First-principles data

compound, symmetry, system, functional, remark, result
rhombohedral Mg₂LaSbO₆, R3, -, r²SCAN, -, "density ρ 5.557 g/cm^3; average nearest-neighbour interatomic distance 2.041 Å; lattice parameter a 5.394 Å; lattice parameter c 14.42 Å; ⟨d_NN⟩ (La site, 6-fold coordination) 2.469 Å"
tetragonal Zr₆MnNi, I4/mmm, -, PBEsol, -, heat of formation -0.11 eV atom⁻¹
tetragonal MgBeSi₂As₄, I4̄, "(001) plane strained biaxially by -3%, remaining dimensions unchanged", MN15, -, calculated E_g 2.93 eV
β1-Cu3Al, Fm-3m, -1.5% biaxial strain in the (110) plane, EAM (force field), -, strain energy per atom 6.753 meV/atom; average of the two in-plane principal stresses (tension taken as positive) -6.898 GPa
tetragonal Ti₂ReGa₂, P4/mbm, -, PET-OMat-S (machine-learned potential), without LO-TO splitting, maximum zone-center phonon frequency (no LO-TO splitting) 360 cm⁻¹
trigonal Hg₃Zn₃Se₄Te₂, P3m1, uniaxial strain ∥ [0001]: -1.5%, MACE-MPA-0+D3(BJ) (machine-learned potential), -, V/N 27.8 A^3/atom
ScY2GaN4, Cmmm, on the lattice of ScIn2GaN4, HSE06, -, calculated E_g 1.39 eV
CI3F, Pnma, at 4.5 GPa, r²SCAN+D3(BJ), doubtful, electron effective mass m* 1.24 m0
delafossite copper indium oxide, -, [0001]–[112̄0] shear strain: +1.12%, HSE06, -, calculated E_g 1.70 eV
tetragonal La₂Ir₃CuGa₄, P4̄m2, +1% (110) biaxial strain, PBEsol, -, V/N 18.5 A^3/atom
MgY3Sn2, P4/mmm, -, PET-MAD-S 1.6 (machine-learned potential), -, V/N 27.1 A^3/atom
tetragonal calcium bismuth tantalate (CaBi₂Ta₂O₉), I4/mmm, -, PBEsol, -, heat of formation -2.44 eV atom⁻¹
rhombohedral CsTcF₆, R3̄m, -, LDA, -, heat of formation -2.64 eV atom⁻¹
orthorhombic Cu₃InSn₃Bi, Pmm2, under 4.5 GPa, r²SCAN, "doubtful: the k-mesh, or the interpolation on it, may be too coarse", D(E) averaged from about 0.2 eV below to about 0.2 eV above E_F 0.324 states/eV per atom
monoclinic Li₂HgSnS₂Te₂, C2, -, r²SCAN, -, V/N 27.6 A^3/atom
cubic CsPbCl3, Pm-3m, -, GW (G0W0 from PBE), -, calculated E_g 3.43 eV
Ba3GeAlSn2, Imm2, -1.5% uniaxial strain along [100], HISS, -, calculated E_g 0.00 eV
trigonal KIrSe₂, P3̄m1, -, PBEsol, doubtful, "orientationally averaged electronic relative permittivity ε_r,∞ 10.36; polarization-averaged long-wavelength refractive index 3.219"
monoclinic Nb₃SnO₈, P2, -, r²SCAN, -, D(E) averaged from about 0.4 eV below to about 0.4 eV above E_F 0.395 states/eV per atom
Pd3Si4, R-3m, +2.4% biaxial strain in the (0001) plane, LDA, -, D(E) averaged from about 0.2 eV below to about 0.2 eV above E_F 0.333 states/eV per atom
rhombohedral Sb₃AsS₃, R3̄m, -0.75% (0001) biaxial strain, r²SCAN+D3(BJ), -, V/N 24.9 A^3/atom
tetragonal Sc₄RuCo, I422, under 4 GPa, PET-OMat-S (machine-learned potential), -, c44 12.67 GPa; polycrystalline Poisson's ratio ν (Hill average) 0.390; v_L (polycrystal) 5.090 km/s; aggregate shear-wave velocity V_S 2.158 km/s; Debye temperature from elastic constants 274.2 K
monoclinic CdClI, P2₁/m, uniaxial strain ∥ [001]: +2.4%, HSE06+D3, -, longest Cd bond length in the first coordination shell 2.979 Å; average lateral strain -0.796 %
hexagonal HfAuZn₄, P6/mmm, uniaxial strain ∥ [0001]: -2.4%, PBEsol+SOC, -, D(E) averaged from about 0.2 eV below to about 0.2 eV above E_F 0.359 states/eV per atom
PuRh3, Pm-3m, -, MS-B86bl, -, D(E) averaged from about 0.2 eV below to about 0.2 eV above E_F 4.340 states/eV per atom; average v_F 1.026 10⁵ m/s
tetragonal NaFe₂Sb₂, I4/mmm, uniaxial strain ∥ [100]: +1.6%, AM05, -, calculated E_g 0.00 eV
Sn3PbO8, Pm, +2% biaxial strain in the (001) plane, r²SCAN, -, lattice parameter a 5.551 Å; unit-cell parameter b 3.443 Å; lattice parameter c 7.709 Å; density ρ 7.791 g/cm^3; average nearest-neighbour interatomic distance 2.119 Å; minimum first-shell coordination distance d_min of Sn 2.093 Å
Co3NiS6, R-3, -, PET-OMat-S (machine-learned potential), -, heat of formation -0.37 eV atom⁻¹
WMoS₃Se, -, "2D form, uniaxial strain of +2% in the sheet plane, transverse to the shortest primitive vector", PBEsol, without LO-TO splitting, maximum zone-center phonon frequency (no LO-TO splitting) 440 cm⁻¹
InSb, P63/mmc, on the lattice of InAs, LDA, -, D(E) averaged from about 0.2 eV below to about 0.2 eV above E_F 0.359 states/eV per atom; average v_F 10.01 10⁵ m/s
orthorhombic molybdenum disilicide (MoSi₂), Cmcm, constrained to the TiSi₂ lattice, r²SCAN, -, "average nearest-neighbour interatomic distance 2.490 Å; ⟨d_NN⟩ (Mo site, 10-fold coordination) 2.656 Å"
tetragonal Hf₂Co₂Cu, P4/mbm, -, PET-OMat-S (machine-learned potential), -, K_0 148 GPa